When monoclinic CdHgZn2Se4 (cadmium mercury zinc selenide) [Pm, #6] is calculated with DFT-HSE06, the energy of mixing from HgZnSe2 and CdZnSe2 in the Pmn21 structure is -0.205 meV/atom.